1. InGaMgO4 in R3m, rhombohedral: RPBE average volume per atom 12.5 A^3/atom